First-principles data

r2SCAN+rVV10 gives zincblende Ga<sub>0.75</sub>Sc<sub>0.25</sub>N with 16.7% Al cation substitution (stress-free, Ga<sub>28</sub>Sc<sub>12</sub>Al<sub>8</sub>N<sub>48</sub> SQS supercell, one configuration) (remark: not checked against measurements) an energy relative to the wurtzite phase of 55.0 meV per formula unit.
r2SCAN+rVV10 predicts that rs-AlN with 33.3 cation% Zn and 16.7 cation% Ta (stress-free, Al<sub>24</sub>Zn<sub>16</sub>Ta<sub>8</sub>N<sub>48</sub> SQS supercell, one configuration) (remark: this method missed its lab check) has an energy relative to the wurtzite phase of 263.5 meV per formula unit.
r2SCAN+rVV10 gives layered hexagonal (held flat) ZnO with uncompensated vacancies on 4.17% of the O sites (Zn<sub>48</sub>O<sub>46</sub> supercell, zero stress) (remark: not checked against measurements) an energy relative to the wurtzite phase of 120.7 meV per formula unit.
GGA-PBEsol gives rs-AlN with 25 cation% Mg and 25 cation% Zr (stress-free, Al<sub>24</sub>Mg<sub>12</sub>Zr<sub>12</sub>N<sub>48</sub> SQS supercell, one configuration) (remark: the same calculation in r2SCAN+rVV10 missed its lab check) an energy relative to the wurtzite phase of -17.5 meV per formula unit.
GGA-PBEsol predicts that zinc blende Al0.75Sc0.25N with P on 8.33% of the anion sites (stress-free, Al<sub>36</sub>Sc<sub>12</sub>P<sub>4</sub>N<sub>44</sub> SQS supercell, one configuration) (remark: not checked against measurements) has an energy relative to the wurtzite phase of 104.2 meV per formula unit.
r2SCAN meta-GGA predicts that (Ca, Ta) co-doped layered hexagonal AlN with 33.3% Ca and 16.7% Ta on the cation sites, layers held flat (stress-free, Al<sub>24</sub>Ca<sub>16</sub>Ta<sub>8</sub>N<sub>48</sub> SQS supercell, one configuration) (remark: not checked against measurements) has an energy relative to the wurtzite phase of 88.3 meV per formula unit.
DFT-LDA predicts that Ga-doped rocksalt Al<sub>0.67</sub>Sc<sub>0.33</sub>N with 33.3% of the cation sites substituted (stress-free, Sc<sub>16</sub>Al<sub>16</sub>Ga<sub>16</sub>N<sub>48</sub> SQS supercell, one configuration) (remark: the same calculation in r2SCAN+rVV10 missed its lab check) has an energy relative to the wurtzite phase of 171.6 meV per formula unit.
r2SCAN meta-GGA gives (Zn, Ti) co-doped layered hexagonal GaN with 16.7% Zn and 16.7% Ti on the cation sites, layers held flat (stress-free, Ga<sub>32</sub>Zn<sub>8</sub>Ti<sub>8</sub>N<sub>48</sub> SQS supercell, one configuration) (remark: not checked against measurements) an energy relative to the wurtzite phase of 314.4 meV per formula unit.
GGA-PBEsol gives Lu-doped rocksalt Al<sub>0.75</sub>Sc<sub>0.25</sub>N with 12.5% of the cation sites substituted (stress-free, Al<sub>30</sub>Sc<sub>12</sub>Lu<sub>6</sub>N<sub>48</sub> SQS supercell, one configuration) (remark: the same calculation in r2SCAN+rVV10 missed its lab check) an energy relative to the wurtzite phase of 69.9 meV per formula unit.
r2SCAN meta-GGA gives zincblende Al<sub>0.67</sub>Sc<sub>0.33</sub>N with 2.08% Gd cation substitution (stress-free, Al<sub>31</sub>Sc<sub>16</sub>GdN<sub>48</sub> SQS supercell, one configuration) (remark: not checked against measurements) an energy relative to the wurtzite phase of 109.9 meV per formula unit.
DFT-LDA gives rs-AlN with 4.17 cation% Zn and 2.08 cation% V (stress-free, Al<sub>45</sub>Zn<sub>2</sub>VN<sub>48</sub> SQS supercell, one configuration) (remark: the same calculation in r2SCAN+rVV10 missed its lab check) an energy relative to the wurtzite phase of 211.0 meV per formula unit.
r2SCAN meta-GGA gives layered hexagonal (held flat) GaN with Gd on 33.3% of the cation sites (stress-free, one quasi-random Ga32Gd16N48 cell) (remark: not checked against measurements) an energy relative to the wurtzite phase of 280.5 meV per formula unit.
r2SCAN+rVV10 predicts that Al<sub>0.67</sub>Sc<sub>0.33</sub>N:Mg,O (layered hexagonal, planarity enforced, Mg = 8.33% of cations, O = 8.33% of anions) (stress-free, Al<sub>28</sub>Sc<sub>16</sub>Mg<sub>4</sub>N<sub>44</sub>O<sub>4</sub> SQS supercell, one configuration) (remark: not checked against measurements) has an energy relative to the wurtzite phase of 65.0 meV per formula unit.
GGA-PBEsol predicts that zincblende ZnO with 25% Ca cation substitution (stress-free, Zn<sub>36</sub>Ca<sub>12</sub>O<sub>48</sub> SQS supercell, one configuration) (remark: not checked against measurements) has an energy relative to the wurtzite phase of 40.2 meV per formula unit.
DFT-LDA predicts that held-flat layered hexagonal Ga<sub>0.75</sub>Sc<sub>0.25</sub>N with 12.5% O substituting on the anion sublattice and 4.17% charge-compensating vacancies on the cation sublattice (stress-free, Ga<sub>34</sub>Sc<sub>12</sub>N<sub>42</sub>O<sub>6</sub> SQS supercell, one configuration) (remark: not checked against measurements) has an energy relative to the wurtzite phase of 221.6 meV per formula unit.
HSE06 on r2SCAN+rVV10 geometries predicts that zincblende Ga<sub>0.75</sub>Sc<sub>0.25</sub>N with 16.7% Y cation substitution (stress-free, Ga<sub>28</sub>Sc<sub>12</sub>Y<sub>8</sub>N<sub>48</sub> SQS supercell, one configuration) (remark: not checked against measurements) has an energy relative to the wurtzite phase of 84.4 meV per formula unit.